Calculated properties

DFT (r2SCAN) gives an O atom (bonded to 2 In and 2 Ga; to 2 In and 1 Ga without the defect; 2.84 Å from the defect) at interstitial H (charge -1; as a hydroxyl; nearest metals Ga at 2.4 Å, In at 2.5 Å, Zn at 2.6 Å, In at 2.6 Å and Ga at 3.5 Å) in amorphous InGaZnO4 (cooled at 3 K/ps) (remark: not checked against measurements; a learned potential made the glass; metals trap two of the electrons, and in HSE06 such forms are almost never as stable as charge +1; includes a lasting rearrangement of the glass; without the cell's charged background, about 0.2 eV higher per unit of positive charge; with the core hole its sign may differ) an initial-state O 1s binding-energy shift (relative to its element's mean in the defect-free film) of 0.47 eV and an initial-state O 1s binding-energy shift (relative to the same atom without the defect) of 0.68 eV.
RPBE at r2SCAN's lattice gives the hydrogen–vacancy complex (Hᵢ–Va_O) in quartz (SiO₂) in No. 154 (C1-symmetric defect with net charge -1) a bond length H-Si (at the defect) of 1.525 Å.
DFT (PBEsol) gives the band of the rock of CH3 bonded to Si (mixed with the antisymmetric Si-C stretch of CH3 bonded to Si; the 3rd highest in wavenumber of 3 such; one mode per cell) at the reacting site after the step N-H* + SiMe2(NMe2)2 → N-SiMe2(NMe2)* + HNMe2 on β-Si₃N₄(0001) covered with NH₂ (6.0 nm⁻²) and NH (6.0 nm⁻²) (1.5 nm² per periodic cell) (remark: such values missed their lab check in r2SCAN+rVV10; the product may have lower forms) a harmonic wavenumber of 652 cm-1.
PBEsol on r2SCAN geometries predicts that the Si PKA in Si in No. 227 (primary knock-on atom with 4 bonds to Si, given 14.3 eV of kinetic energy along [0.84 -0.49 -1], 15° from head-on with a bonded neighbor, aimed 0.6 Å wide of the Si atom 2.3 Å ahead, one 144-atom simulation at 0 K) (remark: not checked against measurements) has a potential energy over the perfect crystal's (at the trajectory's highest frame) of 10.18 eV.